NbRu3Si2 [P4/mmm] was studied in r2SCAN (remark: metallic, and in good metals electrons carry most of the heat), where its bulk/shear modulus ratio equals 2.66, its speed of longitudinal sound waves equals 6.58 km s⁻¹, its shear-wave speed cs equals 3.29 km s⁻¹, its mean sound speed equals 3.69 km s⁻¹, its characteristic Debye temperature Θ equals 463 K and its minimum lattice contribution to the thermal conductivity equals 1.3 W/m·K.
hexagonal YbAuSb [No. 186] was studied in r2SCAN (remark: metallic, and in good metals electrons carry most of the heat), where its bulk/shear modulus ratio equals 2.67, its speed of longitudinal sound waves equals 3.01 km s⁻¹, its shear-wave speed cs equals 1.50 km s⁻¹, its mean sound speed equals 1.69 km s⁻¹, its characteristic Debye temperature Θ equals 174 K and its minimum lattice contribution to the thermal conductivity equals 0.40 W/m·K.
Within r2SCAN, monoclinic Mg2RhGeSi [No. 12] (remark: metallic, and in good metals electrons carry most of the heat) is found to have a bulk/shear modulus ratio of 2.11, a speed of longitudinal sound waves of 5.66 km s⁻¹, a shear-wave speed cs of 3.05 km s⁻¹, a mean sound speed of 3.40 km s⁻¹, a characteristic Debye temperature Θ of 394 K and a minimum lattice contribution to the thermal conductivity of 0.99 W/m·K.
trigonal Bi4SnSe7 [No. 164] was studied in r2SCAN+rVV10, where its bulk/shear modulus ratio equals 1.65, its speed of longitudinal sound waves equals 2.99 km s⁻¹, its shear-wave speed cs equals 1.73 km s⁻¹, its mean sound speed equals 1.92 km s⁻¹, its characteristic Debye temperature Θ equals 187 K and its minimum lattice contribution to the thermal conductivity equals 0.38 W/m·K.
Within r2SCAN, orthorhombic LaIrAl4 [No. 63] (remark: metallic, and in good metals electrons carry most of the heat) is found to have a bulk/shear modulus ratio of 1.54, a speed of longitudinal sound waves of 5.19 km s⁻¹, a shear-wave speed cs of 3.06 km s⁻¹, a mean sound speed of 3.39 km s⁻¹, a characteristic Debye temperature Θ of 375 K and a minimum lattice contribution to the thermal conductivity of 0.87 W/m·K.
tetragonal Sr2CaCu3O6 [No. 123] was studied in r2SCAN (remark: metallic, and in good metals electrons carry most of the heat), where its bulk/shear modulus ratio equals 2.15, its speed of longitudinal sound waves equals 5.65 km s⁻¹, its shear-wave speed cs equals 3.03 km s⁻¹, its mean sound speed equals 3.38 km s⁻¹, its characteristic Debye temperature Θ equals 422 K and its minimum lattice contribution to the thermal conductivity equals 1.1 W/m·K.
hexagonal Ca3PdIn3Ge2 [No. 189] was studied in r2SCAN (remark: metallic, and in good metals electrons carry most of the heat), where its bulk/shear modulus ratio equals 1.47, its speed of longitudinal sound waves equals 4.53 km s⁻¹, its shear-wave speed cs equals 2.70 km s⁻¹, its mean sound speed equals 2.99 km s⁻¹, its characteristic Debye temperature Θ equals 313 K and its minimum lattice contribution to the thermal conductivity equals 0.68 W/m·K.
Within r2SCAN, orthorhombic La2NiSn6 [No. 38] (remark: metallic, and in good metals electrons carry most of the heat) is found to have a bulk/shear modulus ratio of 1.55, a speed of longitudinal sound waves of 4.10 km s⁻¹, a shear-wave speed cs of 2.41 km s⁻¹, a mean sound speed of 2.67 km s⁻¹, a characteristic Debye temperature Θ of 266 K and a minimum lattice contribution to the thermal conductivity of 0.56 W/m·K.
Within r2SCAN, Mg2Pt3In2 [R-3m] (remark: metallic, and in good metals electrons carry most of the heat) is found to have a bulk/shear modulus ratio of 2.46, a speed of longitudinal sound waves of 4.08 km s⁻¹, a shear-wave speed cs of 2.09 km s⁻¹, a mean sound speed of 2.34 km s⁻¹, a characteristic Debye temperature Θ of 264 K and a minimum lattice contribution to the thermal conductivity of 0.66 W/m·K.
Within r2SCAN, orthorhombic ScZr2NiAu2Al3 [No. 38] (remark: metallic, and in good metals electrons carry most of the heat) is found to have a bulk/shear modulus ratio of 2.34, a speed of longitudinal sound waves of 5.17 km s⁻¹, a shear-wave speed cs of 2.70 km s⁻¹, a mean sound speed of 3.02 km s⁻¹, a characteristic Debye temperature Θ of 345 K and a minimum lattice contribution to the thermal conductivity of 0.87 W/m·K.
tetragonal Li3UO4 [No. 139] was studied in r2SCAN+U, where its bulk/shear modulus ratio equals 1.50, its speed of longitudinal sound waves equals 5.53 km s⁻¹, its shear-wave speed cs equals 3.29 km s⁻¹, its mean sound speed equals 3.64 km s⁻¹, its characteristic Debye temperature Θ equals 496 K and its minimum lattice contribution to the thermal conductivity equals 1.4 W/m·K.
tetragonal SrGeN2 [No. 122] was studied in r2SCAN, where its bulk/shear modulus ratio equals 1.95, its speed of longitudinal sound waves equals 6.11 km s⁻¹, its shear-wave speed cs equals 3.37 km s⁻¹, its mean sound speed equals 3.76 km s⁻¹, its characteristic Debye temperature Θ equals 460 K and its minimum lattice contribution to the thermal conductivity equals 1.2 W/m·K.
Within r2SCAN, monoclinic SrAs2P [No. 12] is found to have a bulk/shear modulus ratio of 2.03, a speed of longitudinal sound waves of 4.07 km s⁻¹, a shear-wave speed cs of 2.22 km s⁻¹, a mean sound speed of 2.47 km s⁻¹, a characteristic Debye temperature Θ of 254 K and a minimum lattice contribution to the thermal conductivity of 0.56 W/m·K.
monoclinic MnSn2(BO3)2 [No. 12] was studied in r2SCAN+U+rVV10, where its bulk/shear modulus ratio equals 1.86, its speed of longitudinal sound waves equals 3.64 km s⁻¹, its shear-wave speed cs equals 2.04 km s⁻¹, its mean sound speed equals 2.27 km s⁻¹, its characteristic Debye temperature Θ equals 286 K and its minimum lattice contribution to the thermal conductivity equals 0.77 W/m·K.
Within r2SCAN+rVV10, tetragonal SrPdTe [No. 109] is found to have a bulk/shear modulus ratio of 2.74, a speed of longitudinal sound waves of 3.79 km s⁻¹, a shear-wave speed cs of 1.88 km s⁻¹, a mean sound speed of 2.11 km s⁻¹, a characteristic Debye temperature Θ of 210 K and a minimum lattice contribution to the thermal conductivity of 0.47 W/m·K.
Within r2SCAN, BaPd2In9 [P6/mmm] (remark: metallic, and in good metals electrons carry most of the heat) is found to have a bulk/shear modulus ratio of 9.14, a speed of longitudinal sound waves of 2.86 km s⁻¹, a shear-wave speed cs of 0.88 km s⁻¹, a mean sound speed of 1.01 km s⁻¹, a characteristic Debye temperature Θ of 102 K and a minimum lattice contribution to the thermal conductivity of 0.30 W/m·K.
La4RuIr2 [C2/m] was studied in r2SCAN (remark: metallic, and in good metals electrons carry most of the heat), where its bulk/shear modulus ratio equals 3.40, its speed of longitudinal sound waves equals 3.10 km s⁻¹, its shear-wave speed cs equals 1.43 km s⁻¹, its mean sound speed equals 1.61 km s⁻¹, its characteristic Debye temperature Θ equals 162 K and its minimum lattice contribution to the thermal conductivity equals 0.38 W/m·K.
gamma-copper molybdate was studied in r2SCAN, where its bulk/shear modulus ratio equals 2.36, its speed of longitudinal sound waves equals 5.47 km s⁻¹, its shear-wave speed cs equals 2.84 km s⁻¹, its mean sound speed equals 3.18 km s⁻¹, its characteristic Debye temperature Θ equals 406 K and its minimum lattice contribution to the thermal conductivity equals 1.1 W/m·K.
cubic Y12Cu6Sn [No. 204] was studied in r2SCAN (remark: metallic, and in good metals electrons carry most of the heat), where its bulk/shear modulus ratio equals 2.06, its speed of longitudinal sound waves equals 4.18 km s⁻¹, its shear-wave speed cs equals 2.27 km s⁻¹, its mean sound speed equals 2.53 km s⁻¹, its characteristic Debye temperature Θ equals 257 K and its minimum lattice contribution to the thermal conductivity equals 0.56 W/m·K.
orthorhombic Sc6InGa2 [No. 71] was studied in r2SCAN (remark: metallic, and in good metals electrons carry most of the heat), where its bulk/shear modulus ratio equals 1.49, its speed of longitudinal sound waves equals 5.59 km s⁻¹, its shear-wave speed cs equals 3.33 km s⁻¹, its mean sound speed equals 3.68 km s⁻¹, its characteristic Debye temperature Θ equals 390 K and its minimum lattice contribution to the thermal conductivity equals 0.86 W/m·K.
Within r2SCAN+rVV10, KLaSiS4 [P21] is found to have a bulk/shear modulus ratio of 1.72, a speed of longitudinal sound waves of 3.76 km s⁻¹, a shear-wave speed cs of 2.15 km s⁻¹, a mean sound speed of 2.39 km s⁻¹, a characteristic Debye temperature Θ of 242 K and a minimum lattice contribution to the thermal conductivity of 0.52 W/m·K.
rhombohedral CuMn3Cr8S16 [No. 160] was studied in r2SCAN (remark: metallic, and in good metals electrons carry most of the heat), where its bulk/shear modulus ratio equals 2.73, its speed of longitudinal sound waves equals 6.01 km s⁻¹, its shear-wave speed cs equals 2.98 km s⁻¹, its mean sound speed equals 3.35 km s⁻¹, its characteristic Debye temperature Θ equals 379 K and its minimum lattice contribution to the thermal conductivity equals 0.97 W/m·K.
orthorhombic BaSrPt2Sn4 [No. 38] was studied in r2SCAN (remark: metallic, and in good metals electrons carry most of the heat), where its bulk/shear modulus ratio equals 2.60, its speed of longitudinal sound waves equals 3.25 km s⁻¹, its shear-wave speed cs equals 1.64 km s⁻¹, its mean sound speed equals 1.84 km s⁻¹, its characteristic Debye temperature Θ equals 183 K and its minimum lattice contribution to the thermal conductivity equals 0.41 W/m·K.
monoclinic KCoCrSe3 [No. 11] was studied in r2SCAN, where its bulk/shear modulus ratio equals 1.57, its speed of longitudinal sound waves equals 3.52 km s⁻¹, its shear-wave speed cs equals 2.07 km s⁻¹, its mean sound speed equals 2.29 km s⁻¹, its characteristic Debye temperature Θ equals 236 K and its minimum lattice contribution to the thermal conductivity equals 0.51 W/m·K.